First-principles data

Mg2CdZnTe4 (P-4m2), +1% biaxial strain in the (110) plane by N12-SX → calculated Eg^dir 2.372 eV
Y3Zr3SbAs5 (Cm) by DFT-PBEsol → density of states N(E) averaged over approximately EF ± 0.4 eV 0.415 states/eV per atom, Hill shear modulus 55.33 GPa, Hill-averaged Young's modulus 140.1 GPa, largest normal-mode wavenumber at the simulation cell's Brillouin-zone center 245.5 cm⁻¹, mixing enthalpy with respect to R-3m YZrSb2 and R-3m YZrAs2 14.14 meV atom⁻¹, Poisson's ratio (Hill) 0.266